Crystal  Space group  Case  Functional  Cell parameter a [Å]  Cell length c [Å]  Density [g cm⁻³]  Average nearest-neighbour interatomic distance [Å]  Minimum first-shell coordination distance d_min of Sn [Å]  Longest Sn–neighbour distance in the first coordination sphere [Å]
AuCuSn2  P3m1  +1% axial strain in the [0001] direction  r2SCAN meta-GGA  4.245  16.03  9.917  2.675  2.734  2.852